Sc-substituted NbSi2(10-12) (Si-terminated, one Si → Sc, site depth 0.4 Å) by rev-vdW-DF2 (remark: this method missed its lab check on pure metals) -> reaction energy ΔE for host + Sc(s) → Sc-substituted host + Si(s) 0.12 eV, E_seg (vs. equivalent site 4.1 Å deep, negative when this site is preferred) -1.09 eV
clean monoclinic HfO2(001) slab, N atom (in C4H13N2Si; bonded to 2 C and Si, and to Hf of the surface) of reacted SiH(NMe2)3 (split into C4H13N2Si (on Hf and O) and C2H6N (on Hf)), θ = 0.95 nm⁻² by HSE06 ΔSCF on r2SCAN+rVV10 geometries (remark: its lab check passed, but had no case like this; the surface is metastable, as it has a lower form; other products may be lower) -> N 1s core-level binding energy (CLBE, from the surface's pre-adsorption vacuum level, aligned to one measured peak) 404.55 eV
reaction Cu(dmap)2* → Cu(dmap)* + dmap* on Al-terminated θ-CuAl2(001) precovered with 16.4 H per nm², 1.83 nm² cell, dmap: 1-dimethylamino-2-propoxide by rev-vdW-DF2 (remark: this method missed its lab check on clean surfaces' barriers; the surface itself rearranges; the layer rearranges into a higher form than its reference, and a lower one may exist; may include a further rebuilding of the surface) -> transition-state energy referenced to the vapor-phase reactant -3.54 eV
BaF2 [Fm-3m], fluorite-type structure, in shear on (001) along [110], other stresses relaxed by PBEsol (remark: the same calculation in r2SCAN missed its lab check; in r2SCAN an instability sets in before the peak) -> ideal shear strength τ_max (first peak of true stress vs. strain) 4.93 GPa
perovskite PbTiO3, (111) film at -2% biaxial strain, space group P1, pseudocubic axes a ≤ b ≤ c, single domain at 0 K and fixed strain by PBEsol (remark: the same calculation in r2SCAN+rVV10 missed its lab check; functionals give different space groups; the field probably drives it into or near another form; the cell is polar, so this may be a frozen ferroelectric's response; r2SCAN+rVV10 missed a lab check of how strain shifts anatase's soft mode) -> electric-field-induced polarisation at 1 MV/cm along the softer of the two film-normal directions 12.59 μC cm⁻², electrostatic energy density stored at 1 MV/cm in the dielectrically softer direction along the film normal 7.11 J/cm³
diamond cubic silicon, Te_{Si}-Se_{Si}, total magnetic moment 1 μB for q = +1 and 0 μB for q = 0 by HISS (remark: depends on the cell's size; this method missed its lab check) -> (0/1+) donor level above the valence band 1.33 eV, (0/1+) donor level below the conduction band 0.09 eV
adlayer of Cp on Si/Ti-terminated C54-TiSi2(131) (axes a < b < c), surface cell area 1.84 nm² by optB88-vdW//rev-vdW-DF2 (remark: not checked against measurements) -> integral formation energy per adsorbate at 0.5 nm⁻², CH4(g)/H2(g) references 3.79 eV, integral formation energy per adsorbate at 1.1 nm⁻², CH4(g)/H2(g) references 3.79 eV, integral formation energy per adsorbate at 1.6 nm⁻², CH4(g)/H2(g) references 3.85 eV, integral formation energy per adsorbate at 2.2 nm⁻², CH4(g)/H2(g) references 4.01 eV, integral formation energy per adsorbate at 2.7 nm⁻², CH4(g)/H2(g) references 4.29 eV, integral formation energy per adsorbate at 3.3 nm⁻², CH4(g)/H2(g) references 4.53 eV
pristine InP(110), reaction In(CH3)3(g) → In(CH3)2* + CH3* (dissociative adsorption; In(CH3)2 goes to the P atom and CH3 to the In atom) at two bonded surface atoms (bare In and bare P), 1.47 nm² supercell by r2SCAN+rVV10 -> ΔZPE_ads (pre-reaction state) 0.06 eV
supported Nb_4 cluster on hydroxylated α-Al2O3(0001) at a bridging-OH density of 15.3 nm⁻² by r2SCAN+rVV10 (remark: this method missed its lab check; reactions weren't searched for, so a lower one may exist) -> energy of the configuration with broken surface bonds relative to the lowest-energy intact one -1.57 eV
ordered Hf0.5Zr0.5O2 [Pc, monoclinic], Ti_{Hf}-Sr_{Hf}, polar orthorhombic phase, Hf and Zr in alternate (001) planes, charge -1, spin 1/2, about C1 symmetry, nucleus: O with 1 O at 2.07 Å, 1 Hf at 2.08 Å, 1 Zr at 2.10 Å and 1 Sr at 2.33 Å, with the most spin by r2SCAN on HSE06 geometries (remark: this charge is never the stable one) -> ¹⁷O NQCC -8.94 MHz, Voronoi atomic spin population ρ 0.555 electrons
OH-terminated α-cristobalite SiO2(101) (4.9 single silanols/nm²), etch step (*O)SiF3 + HF(g) + H2O(g) → *OH + H2O(g) + SiF4(g) (HF breaking the last Si-O back bond, with H2O as the proton's relay; once the site has reacted with 2 HF), 1.63 nm² surface cell by ωB97M-V//r2SCAN+rVV10 with a CCSD(T) cluster correction (remark: not checked against measurements) -> coadsorption energy of the two molecules before reaction (negative = bound) -1.13 eV, energy change of reaction, separated reactants to products after desorption -0.06 eV, reaction energy from the separated reactants to the adsorbed products, before desorption -0.97 eV, energy change on desorption of both gaseous products 0.92 eV
Mg at the (21-31) twin interface of hcp Ru, ground-state solute position, one solute per 0.93 nm² of boundary by r2SCAN -> r_min(Mg–Ru) measured from the solute 2.63 angstrom, Q_Bader(Mg solute) 1.59 e, Voronoi volume of the Mg solute 15.7 Å^3
gaseous NbCl2, name: niobium dichloride by binary-encounter-Bethe (BEB) theory on G0W0 levels//ωB97X-D3(BJ) (remark: not checked against measurements) -> electron-impact total ionization cross section (TICS) at 10 eV 0.331 Å², electron-impact total ionization cross section (TICS) at 12 eV 0.831 Å², electron-impact total ionization cross section (TICS) at 15 eV 2.84 Å², electron-impact total ionization cross section (TICS) at 20 eV 5.94 Å², electron-impact total ionization cross section (TICS) at 30 eV 9.57 Å², electron-impact total ionization cross section (TICS) at 50 eV 12.1 Å²
amorphous Ni50Zr50 with one added P atom, largest interstitial voids as initial sites, relaxed, arithmetic mean over sites by PBEsol on r2SCAN geometries (remark: not checked against measurements; a learned potential made the glass) -> E_sol (ref. bulk P) -2.40 eV, saddle-point solution energy of the lowest-barrier hop vs. bulk P -1.50 eV
amorphous Ga-Zn oxide (Ga:Zn = 1:2), Zn atom (bonded to 4 O; 3.92 Å from the defect) at an O vacancy (charge 0; the missing O was bonded to 1 Ga and 3 Zn; nearest metals Zn at 1.4 Å, Ga at 1.7 Å, Zn at 2.5 Å, Zn at 2.7 Å and Zn at 2.8 Å) by HSE06 on r2SCAN geometries (remark: such values missed their lab check; a learned potential made the glass) -> ⁶⁷Zn quadrupole coupling constant (C_Q) 30.8 MHz
clean In0.5Ga0.5As(110) surface, recoil ejection of Ga from the surface, Ga recoil at polar 50° from the outward normal, random open azimuth, Ga 0.84 Å below the topmost atom with 3 bonds to surface As atoms, 1.46 nm² slab cell, 0 K by r2SCAN molecular dynamics (remark: not checked against measurements; it passes close to another atom; a weaker kick sends it skimming sideways, and might free it in the end; from the kinematics of one elastic head-on hit from behind, so not a sputtering threshold) -> lowest helium ion kinetic energy that can impart the threshold recoil 54.3 eV, lowest neon ion kinetic energy that can impart the threshold recoil 16.0 eV, lowest argon ion kinetic energy that can impart the threshold recoil 12.0 eV, lowest krypton ion kinetic energy that can impart the threshold recoil 11.2 eV, lowest xenon ion kinetic energy that can impart the threshold recoil 12.3 eV, min. e-beam energy for threshold recoil 278 keV
the gas-phase silylation NbH3Cp2 + SiH4 → NbH2(SiH3)Cp2 + H2 by ωB97X-D3(BJ) -> entropy change of the reaction at 298 K and 1 bar -32.8 J/(mol K), zero-point vibrational energy contribution to the heat of reaction -6.3 kJ/mol
AlAs (F-43m) with Te on 3.12% of the As sites (6.8×10²⁰ cm⁻³), periodic array of neutral dopants, at the undoped r2SCAN lattice, no spin-orbit coupling by HSE06 on r2SCAN geometries (remark: not checked against measurements) -> electron Fermi energy (EF − Ec) from the unperturbed host band structure at the same carrier concentration 0.337 eV, electronic density of states at EF from the undoped band structure, rigidly filled with the same number of conduction electrons 3.5e+21 per eV per cm³
(001)-oriented polar orthorhombic HfO2 (space group Pca2_1) between short-circuited (110)-oriented molybdenum electrodes, 8 cation planes thick, bcc Mo strained to fit the film, abrupt single-domain model, polarization counted from cubic fluorite, with 1/2 H added for each outermost cation at its top interface, polarized away from the top interface by r2SCAN+rVV10 (remark: not checked against measurements) -> zero-field OOP polarization of the mid-film geometry (ref. cubic fluorite) 59.2 μC cm⁻², electric flux density D at mid-thickness of the film 60.6 μC cm⁻², perpendicular strain ε⊥ at the centre of the film, measured from bulk with the same in-plane lattice -0.2 %, bulk value of the average out-of-plane cation–anion polar shift 0.29 angstrom
transfer of one hydrogen atom from SiH3Cl* to the surface, leaving SiH2Cl*, on Ni/Si-terminated NiSi(111) at an initial coverage of 7.8 Ni* per nm², surface cell area 1.16 nm² by harmonic transition-state theory on r2SCAN+rVV10//rev-vdW-DF2 (remark: the same calculation in rev-vdW-DF2 missed its lab check on clean surfaces' barriers; the saddle is mainly another motion than the bond's breaking) -> log10 of the reactive uptake coefficient per gas-surface collision at T = 300 °C 0.0
amorphous Ga-Zn oxide (Ga:Zn = 1:1), Ga atom (neighbours O at 1.80, 1.82, 1.85 and 1.98 Å; nearest metal Ga at 2.72 Å; 2.71 Å from the defect) at an O vacancy (charge +2; the missing O was bonded to 2 Ga and 1 Zn; nearest metals Ga at 2.7 Å, Ga at 3.2 Å, Ga at 3.3 Å, Zn at 3.4 Å and Ga at 3.5 Å) by HSE06 on r2SCAN geometries (remark: such values missed their lab check; a learned potential made the glass; includes a lasting rearrangement of the glass) -> ⁷¹Ga C_Q 32.4 MHz, quadrupolar asymmetry parameter ηQ 0.64
reaction of Pt(acac)2 with BCl3 in the gas phase to give Pt(acac)Cl and BCl2OC(CH3)(CHC(CH3)(O)), acac: acetylacetonate by r2SCAN-D4//ωB97X-D3(BJ) (remark: not checked against measurements) -> ΔHTS (298 K, singlet, step 2 of 2, vs. separated reactants) 1.6 kJ/mol
O vacancy near the o-Hf0.5Zr0.5O2(100)/a-Al2O3 interface, d = 0.7 Å from interface 1 into a-Al2O3, first shell 2 Al / 1 Hf by TASK (remark: one site in one model; a lower structure may be missing; the same calculation in HSE06 missed its lab check) -> thermodynamic transition level (+2/+1) with respect to the valence band maximum of orthorhombic Hf0.5Zr0.5O2 3.94 eV
H interstitial in 4:1:1 (In:Ga:Zn) amorphous In-Ga-Zn oxide, sample-averaged value by HSE06 + transition-state theory with r2SCAN prefactors (remark: a learned potential made the glass; the activation energy is too high, to judge by measurements) -> log10 of the defect diffusion coefficient in cm²/s for charge state +1 at 100 °C -18.8, log10 of the defect diffusion coefficient in cm²/s for charge state +1 at 200 °C -15.1, log10 of the defect diffusion coefficient in cm²/s for charge state +1 at 300 °C -12.7